compound  symmetry  theory  result
intermetallic Ti2NbNi2Zn2  R-3m, No. 166  r2SCAN  Nb quadrupolar coupling constant C_Q (absolute value) 49.5 MHz; highest nuclear quadrupole resonance frequency of niobium 8.25 MHz; V_zz(Ni) -2.06 ×10²¹ V/m²; EFG asymmetry parameter η at the Ni site 0.00; Ni quadrupolar coupling constant C_Q (absolute value) 8.06 MHz; highest nuclear quadrupole resonance frequency of nickel 4.03 MHz
RbSF5  Pnma, No. 62  r2SCAN  S quadrupolar coupling constant C_Q (absolute value) 22.9 MHz; highest nuclear quadrupole resonance frequency of sulfur 11.5 MHz
MoMnAl2  P4mm  r2SCAN  Mn quadrupolar coupling constant C_Q (absolute value) 20.7 MHz; highest nuclear quadrupole resonance frequency of manganese 6.22 MHz
intermetallic ZrRu3Al2  P4/mmm, No. 123  r2SCAN  Al quadrupolar coupling constant C_Q (absolute value) 2.00 MHz; highest nuclear quadrupole resonance frequency of aluminum 0.600 MHz
barium nickel iridium phosphide BaNiIrP2  I-4m2, No. 119  r2SCAN  Ni quadrupolar coupling constant C_Q (absolute value) 12.8 MHz; highest nuclear quadrupole resonance frequency of nickel 6.38 MHz; V_zz(P) -1.45 ×10²¹ V/m²; EFG asymmetry parameter η at the P site 0.27
CaNiBN  P4/nmm, No. 129  r2SCAN  Ni quadrupolar coupling constant C_Q (absolute value) 16.2 MHz; highest nuclear quadrupole resonance frequency of nickel 8.10 MHz; V_zz(B) -2.18 ×10²¹ V/m²; EFG asymmetry parameter η at the B site 0.00; B quadrupolar coupling constant C_Q (absolute value) 2.14 MHz; highest nuclear quadrupole resonance frequency of boron 1.07 MHz
SrTh(BO3)2  R-3  r2SCAN  Th quadrupolar coupling constant C_Q (absolute value) 2104 MHz; highest nuclear quadrupole resonance frequency of thorium 631 MHz; V_zz(B) 2.67 ×10²¹ V/m²; EFG asymmetry parameter η at the B site 0.00; B quadrupolar coupling constant C_Q (absolute value) 2.62 MHz; highest nuclear quadrupole resonance frequency of boron 1.31 MHz
RbCuTiSe2S  Cmcm, No. 63  r2SCAN  Cu quadrupolar coupling constant C_Q (absolute value) 10.4 MHz; highest nuclear quadrupole resonance frequency of copper 5.61 MHz; V_zz(Ti) -1.58 ×10²¹ V/m²; EFG asymmetry parameter η at the Ti site 0.89; Ti quadrupolar coupling constant C_Q (absolute value) 9.44 MHz; highest nuclear quadrupole resonance frequency of titanium 1.85 MHz
cesium zinc actinium fluoride CsZnAcF6  Imma, No. 74  r2SCAN  Zn quadrupolar coupling constant C_Q (absolute value) 17.7 MHz; highest nuclear quadrupole resonance frequency of zinc 5.30 MHz; V_zz(Ac) 23.1 ×10²¹ V/m²; EFG asymmetry parameter η at the Ac site 0.98
intermetallic Y4RuCu  C2/c, No. 15  r2SCAN  Cu quadrupolar coupling constant C_Q (absolute value) 17.0 MHz; highest nuclear quadrupole resonance frequency of copper 8.94 MHz
barium strontium aluminum germanide BaSrAl2Ge2  P-3m1, No. 164  r2SCAN  Sr quadrupolar coupling constant C_Q (absolute value) 4.88 MHz; highest nuclear quadrupole resonance frequency of strontium 0.814 MHz; V_zz(Al) 0.10 ×10²¹ V/m²; EFG asymmetry parameter η at the Al site 0.00; Al quadrupolar coupling constant C_Q (absolute value) 0.347 MHz; highest nuclear quadrupole resonance frequency of aluminum 0.104 MHz
potassium strontium osmium oxide K2SrOsO5  Immm, No. 71  r2SCAN  Sr quadrupolar coupling constant C_Q (absolute value) 40.6 MHz; highest nuclear quadrupole resonance frequency of strontium 6.63 MHz
bismuth rhenium oxide Bi2ReO6  Aea2, No. 41  r2SCAN  Re quadrupolar coupling constant C_Q (absolute value) 711 MHz; highest nuclear quadrupole resonance frequency of rhenium 207 MHz
barium calcium manganese sulfide BaCaMnS3  Pnma, No. 62  r2SCAN  Ca quadrupolar coupling constant C_Q (absolute value) 0.640 MHz; highest nuclear quadrupole resonance frequency of calcium 0.136 MHz; V_zz(Mn) -0.65 ×10²¹ V/m²; EFG asymmetry parameter η at the Mn site 0.87; Mn quadrupolar coupling constant C_Q (absolute value) 5.18 MHz; highest nuclear quadrupole resonance frequency of manganese 1.40 MHz
copper cobalt chromium oxide CuCoCrO4  P4_122, No. 91  r2SCAN+U  Co quadrupolar coupling constant C_Q (absolute value) 5.25 MHz; highest nuclear quadrupole resonance frequency of cobalt 1.03 MHz; V_zz(Cr) -1.30 ×10²¹ V/m²; EFG asymmetry parameter η at the Cr site 0.05; Cr quadrupolar coupling constant C_Q (absolute value) 4.70 MHz; highest nuclear quadrupole resonance frequency of chromium 2.35 MHz
intermetallic NbVMo4  P4/mmm, No. 123  r2SCAN  V quadrupolar coupling constant C_Q (absolute value) 0.770 MHz; highest nuclear quadrupole resonance frequency of vanadium 0.165 MHz
intermetallic CaLaPt10  Pmmm, No. 47  r2SCAN  La quadrupolar coupling constant C_Q (absolute value) 69.8 MHz; highest nuclear quadrupole resonance frequency of lanthanum 14.9 MHz
Na2Mg(SeO4)2·2H2O  P-1, No. 2  r2SCAN  Mg quadrupolar coupling constant C_Q (absolute value) 6.69 MHz; highest nuclear quadrupole resonance frequency of magnesium 1.91 MHz; V_zz(Se) -2.96 ×10²¹ V/m²; EFG asymmetry parameter η at the Se site 0.34
Rb2Mo(IO3)6  R-3  r2SCAN  Mo quadrupolar coupling constant C_Q (absolute value) 7.70 MHz; highest nuclear quadrupole resonance frequency of molybdenum 2.31 MHz; V_zz(I) -54.2 ×10²¹ V/m²; EFG asymmetry parameter η at the I site 0.31; I quadrupolar coupling constant C_Q (absolute value) 902 MHz; highest nuclear quadrupole resonance frequency of iodine 266 MHz
NaSm3GeS7  P6_3, No. 173  r2SCAN  Ge quadrupolar coupling constant C_Q (absolute value) 11.3 MHz; highest nuclear quadrupole resonance frequency of germanium 1.89 MHz
C12H8CaN2O6  P2_1/c, No. 14  r2SCAN+rVV10  N quadrupolar coupling constant C_Q (absolute value) 1.97 MHz; highest nuclear quadrupole resonance frequency of nitrogen 1.49 MHz
MgZr3PdPt2In2  Amm2, No. 38  r2SCAN  Pd quadrupolar coupling constant C_Q (absolute value) 104 MHz; highest nuclear quadrupole resonance frequency of palladium 31.1 MHz; V_zz(In) 6.79 ×10²¹ V/m²; EFG asymmetry parameter η at the In site 0.60; In quadrupolar coupling constant C_Q (absolute value) 127 MHz; highest nuclear quadrupole resonance frequency of indium 20.5 MHz
calcium manganese antimonide CaMn2Sb2  P-3m1, No. 164  r2SCAN+rVV10  Mn quadrupolar coupling constant C_Q (absolute value) 9.02 MHz; highest nuclear quadrupole resonance frequency of manganese 2.71 MHz; V_zz(Sb) -0.61 ×10²¹ V/m²; EFG asymmetry parameter η at the Sb site 0.00; Sb quadrupolar coupling constant C_Q (absolute value) 8.07 MHz; highest nuclear quadrupole resonance frequency of antimony 2.42 MHz
molybdenum nickel germanide MoNiGe  Pnma, No. 62  r2SCAN  Ni quadrupolar coupling constant C_Q (absolute value) 4.99 MHz; highest nuclear quadrupole resonance frequency of nickel 2.67 MHz; V_zz(Ge) 2.11 ×10²¹ V/m²; EFG asymmetry parameter η at the Ge site 0.39; Ge quadrupolar coupling constant C_Q (absolute value) 10.0 MHz; highest nuclear quadrupole resonance frequency of germanium 1.65 MHz
PbInBr2Cl  Cmcm, No. 63  r2SCAN+rVV10  Cl quadrupolar coupling constant C_Q (absolute value) 8.76 MHz; highest nuclear quadrupole resonance frequency of chlorine 4.66 MHz
ScPdAu  I4mm  r2SCAN  Pd quadrupolar coupling constant C_Q (absolute value) 103 MHz; highest nuclear quadrupole resonance frequency of palladium 30.8 MHz
Hf2TiAg  P4/mmm  r2SCAN  Ti quadrupolar coupling constant C_Q (absolute value) 1.94 MHz; highest nuclear quadrupole resonance frequency of titanium 0.415 MHz; V_zz(Ag) -4.68 ×10²¹ V/m²; EFG asymmetry parameter η at the Ag site 0.00
sodium gallium neptunium sulfide Na3GaNp3S8  R-3m, No. 166  r2SCAN  Ga quadrupolar coupling constant C_Q (absolute value) 2.55 MHz; highest nuclear quadrupole resonance frequency of gallium 1.27 MHz
LaGa2  P6/mmm  r2SCAN  Ga quadrupolar coupling constant C_Q (absolute value) 0.867 MHz; highest nuclear quadrupole resonance frequency of gallium 0.434 MHz
cesium beryllium hafnium selenide Cs2BeHfSe4  Fddd, No. 70  r2SCAN+rVV10  Be quadrupolar coupling constant C_Q (absolute value) 0.096 MHz; highest nuclear quadrupole resonance frequency of beryllium 0.048 MHz; V_zz(Hf) -12.4 ×10²¹ V/m²; EFG asymmetry parameter η at the Hf site 0.20; Hf quadrupolar coupling constant C_Q (absolute value) 1011 MHz; highest nuclear quadrupole resonance frequency of hafnium 216 MHz
aluminum arsenite (AlAsO3)  R-3, No. 148  r2SCAN+rVV10  As quadrupolar coupling constant C_Q (absolute value) 210 MHz; highest nuclear quadrupole resonance frequency of arsenic 105 MHz; V_zz(O) 10.9 ×10²¹ V/m²; EFG asymmetry parameter η at the O site 0.54; O quadrupolar coupling constant C_Q (absolute value) 6.75 MHz; highest nuclear quadrupole resonance frequency of oxygen 1.93 MHz
SrPdBi  I41md  r2SCAN+rVV10  Pd quadrupolar coupling constant C_Q (absolute value) 133 MHz; highest nuclear quadrupole resonance frequency of palladium 40.0 MHz; V_zz(Bi) 4.35 ×10²¹ V/m²; EFG asymmetry parameter η at the Bi site 0.91; Bi quadrupolar coupling constant C_Q (absolute value) 44.4 MHz; highest nuclear quadrupole resonance frequency of bismuth 6.88 MHz